At the DFT (PBEsol) level, Ru randomly substituted for Al in Al (space group Fm-3m, cubic) (concentration of 5.8 per 100 host sites) shows a shortest distance from Ru to the nearest Ru of 3.05 Å, a shortest distance from Ru to the nearest Al of 2.60 Å and a shortest distance from Al to the nearest Al of 2.57 Å.